* orthorhombic Y3Si4 (Cmcm), Ga dopant on a Si site (next to 3 Si and 6 Y), 6.25% Ga substitution: DFT-HSE06 (remark: doubtful: this method may have relaxed the cell to another structure than the given one) near-Fermi-level density of states (DOS, window half-width ≈ 0.4 eV) 0.327 states/eV per atom
* TiNiSi (P-62m), neutral Ni vacancy, 27-atom cell: DFT-PBEsol near-Fermi-level density of states (DOS, window half-width ≈ 0.4 eV) 0.696 states/eV per atom
* tetragonal HfTiAuCu (P4mm): HISS near-Fermi-level density of states (DOS, window half-width ≈ 0.4 eV) 0.395 states/eV per atom
* cubic AgCu4In (F-43m), neutral missing Ag atom, 24-site supercell: HSEsol near-Fermi-level density of states (DOS, window half-width ≈ 0.4 eV) 0.287 states/eV per atom
* fluorite-type NiSi2, Mn dopant on a Si site, 1/16 substitution: GAM near-Fermi-level density of states (DOS, window half-width ≈ 0.4 eV) 0.251 states/eV per atom, spin polarisation of the electronic states near the Fermi level -2.83 %, net μ_spin per cell 4.185 μB, largest local spin magnetic moment μ_spin 3.665 μB
* HfTi2CrC4 (P-1), O substituting for C (next to 2 Cr, 1 Hf and 3 Ti), 1 in 16: DFT-PBEsol near-Fermi-level density of states (DOS, window half-width ≈ 0.4 eV) 0.419 states/eV per atom, spin polarisation of the electronic states near the Fermi level 13.74 %, net μ_spin per cell 2.971 μB, largest local spin magnetic moment μ_spin 0.999 μB
* monoclinic LaVOSe2 (C2/m), Mn dopant on a vanadium site (12-fold site), 1/6 substitution: DFT-r2SCAN near-Fermi-level density of states (DOS, window half-width ≈ 0.4 eV) 0.251 states/eV per atom, spin polarisation of the electronic states near the Fermi level 88.18 %, net μ_spin per cell 14.13 μB, largest local spin magnetic moment μ_spin 3.658 μB
* CoPt4Ni3Si8 (Pm): DFT-HSE06 near-Fermi-level density of states (DOS, window half-width ≈ 0.4 eV) 0.187 states/eV per atom
* Sr2PtZn3Ge4 (P-4m2), neutral Pt-on-Ge antisite (site 1 of 3), 30-atom cell: TM near-Fermi-level density of states (DOS, window half-width ≈ 0.4 eV) 0.378 states/eV per atom
* hexagonal Hf3Ti7Ga3Sb3 (P-62m): r2SCAN+SOC near-Fermi-level density of states (DOS, window half-width ≈ 0.4 eV) 0.687 states/eV per atom
* orthorhombic La2RhPt3Si4 (C222), Sr dopant on a La site, 1/6 substitution: DFT-PBEsol near-Fermi-level density of states (DOS, window half-width ≈ 0.4 eV) 0.508 states/eV per atom
* CaPd6In6 (C2/m): HSEsol near-Fermi-level density of states (DOS, window half-width ≈ 0.4 eV) 0.390 states/eV per atom
* theta-Al2Cu (I4/mcm): optB88-vdW near-Fermi-level density of states (DOS, window half-width ≈ 0.4 eV) 0.349 states/eV per atom
* NbS2, As dopant on a S site in a sheet, 1/24 substitution: DFT (LDA) near-Fermi-level density of states (DOS, window half-width ≈ 0.4 eV) 0.397 states/eV per atom
* monoclinic Ba2AlTe4 (P21/m), neutral missing Ba atom (8-fold site), 28-site supercell: DFT-HSE06 (remark: doubtful: the cells may differ in a second way, such as a distortion that only some of them made, so their differences needn't come from the stated change) near-Fermi-level density of states (DOS, window half-width ≈ 0.4 eV) 0.357 states/eV per atom
* Sc4C2Bi (R-3m), Pb substituting for Bi, 1 in 4: r2SCAN+SOC near-Fermi-level density of states (DOS, window half-width ≈ 0.4 eV) 0.547 states/eV per atom
* monoclinic Y6C3Se2 (C2/m), neutral missing Se atom, 33-site supercell: DFT (LDA) near-Fermi-level density of states (DOS, window half-width ≈ 0.4 eV) 0.492 states/eV per atom
* triclinic LaAu10Ag2 (P-1): DFT-HSE06 near-Fermi-level density of states (DOS, window half-width ≈ 0.4 eV) 0.251 states/eV per atom
* triclinic PtTeSe2S2 (P1): optB88-vdW near-Fermi-level density of states (DOS, window half-width ≈ 0.4 eV) 0.293 states/eV per atom
* cubic Ti3Pd (Pm-3n), Au dopant on a Pd site, 1/8 substitution: r2SCAN+SOC near-Fermi-level density of states (DOS, window half-width ≈ 0.4 eV) 1.219 states/eV per atom
* rhombohedral Hf3Ti4N7 (R-3m): r2SCAN+D3(BJ) near-Fermi-level density of states (DOS, window half-width ≈ 0.4 eV) 0.354 states/eV per atom
* cubic VMnRuCo (F-43m): DFT-r2SCAN near-Fermi-level density of states (DOS, window half-width ≈ 0.4 eV) 0.485 states/eV per atom, spin polarisation of the electronic states near the Fermi level 55.66 %, largest local spin magnetic moment μ_spin 3.594 μB
* orthorhombic Zr4CO (Pnc2), neutral missing C atom, 24-site supercell: MS-PBEl near-Fermi-level density of states (DOS, window half-width ≈ 0.4 eV) 0.700 states/eV per atom
* monoclinic Mg6Pd5Sn (C2/m), neutral N in an interstitial position, 24-site supercell: DFT-HSE06 near-Fermi-level density of states (DOS, window half-width ≈ 0.4 eV) 0.255 states/eV per atom